Crystal; Space group; System; Method; Remark; Result
orthorhombic barium bismuth tantalate (BaBi2Ta2O9); Fmm2; ion: O, by: vacancy, directions: 1; r2SCAN (on a learned potential's structures, which DFT didn't relax again where its forces were small, with any size correction from that potential's own relaxations); here with no correction for the supercell's size; diffusion barrier of oxygen vacancies along the easiest route 0.43 eV
monoclinic Cu2Cd3Cl8; C2/m; -; r2SCAN+U, scaled to measurement; -; Eem(Mn²⁺) from r²SCAN+U 1.88 eV
tetragonal RhGa5; I4/mcm; (110) surface plane; r2SCAN; -; surface formation energy 0.83 J/m²
Tl5BiTe4; C2/m; -; HSE06; -; calculated bandgap 0.67 eV
monoclinic NiGeO2; P21/c; -; r2SCAN+U; -; atomic volume 13.5 A^3/atom
monoclinic Mn6N; C2/m; -; r2SCAN; -; bulk modulus B 85 GPa
trigonal AlGeTe3; P-31m; -; HSE06; -; "calculated minimum vertical gap between the valence and conduction bands 1.81 eV; calculated SOC-corrected band gap 1.44 eV"
orthorhombic PtGeS; Pca21; neutral S vacancy; r2SCAN; -; vacancy-induced Δμ_tot 0.00 μ_B
monoclinic CsAuTe2Se; C2/c; (110) surface plane; r2SCAN+rVV10; -; surface formation energy 0.28 J/m²
orthorhombic RbPd4As2; Cmmm; (010) surface plane; RPBE; -; "H adsorption energy (RPBE) 0.25 eV; O adsorption energy (RPBE) 0.13 eV; hydrogen adsorption energy minus oxygen adsorption energy calculated with the RPBE functional 0.12 eV"
trigonal In15RhGe16Te48; P312; -; r2SCAN+rVV10; -; bulk modulus B 27 GPa
cubic SrCaTiNbO6; F-43m; -; r2SCAN+rVV10; -; net spin moment 0.00 μB/atom